InNbF₈ in P422 by r2SCAN+rVV10 → E_f -3.1 eV/atom
ScTiSbO6 in P21212 by r2SCAN+rVV10 → net magnetic moment μ 0.0 Bohr magnetons per atom
Sc₄Ir₂Zn₃Sn₄ in P4̄3m by r2SCAN+rVV10 → D_calc 7.92 g/cm³, energy relative to the most stable decomposition products 122 meV per atom, cohesive energy (E_coh) 4.45 eV/atom, electronic density of states at the Fermi level N(E_F) 0.45 per eV per atom
SmMn₂Si₂ in I4/mmm by r2SCAN → E_f -0.6 eV/atom
LiB₂C₅N in Imm2 by r2SCAN → shear modulus G 89 GPa, Young's modulus of elasticity 217 GPa
SrMnN₂ in P2₁/c by r2SCAN → D_calc 4.81 g/cm³, energy relative to the most stable decomposition products 32 meV per atom, cohesive energy (E_coh) 4.46 eV/atom, electronic density of states at the Fermi level N(E_F) 0.12 per eV per atom
BiCoGeO₅ in Pbam by r2SCAN+U+rVV10 → mean atomic volume 13 Å³/atom
Fe₂AlC in R3̄m by PBEsol → shear modulus G 77 GPa, Young's modulus of elasticity 203 GPa
Sr3O2(SO4) in P-1 by r2SCAN → net magnetic moment μ 0.0 Bohr magnetons per atom
TaVO4 in I41md by r2SCAN+U → maximum local magnetic moment 1.54 Bohr magnetons, magnetization 0.35 T, E(lowest non-FM order) − E(FM) 6 meV per magnetic atom
Sc3RhB2 in Pbcm by r2SCAN → D_calc 4.78 g/cm³, energy relative to the most stable decomposition products 58 meV per atom, cohesive energy (E_coh) 5.75 eV/atom, electronic density of states at the Fermi level N(E_F) 0.60 per eV per atom
K3OsNb2O6(BO3)2 in Ima2 by HSE06 → E_f -2.3 eV/atom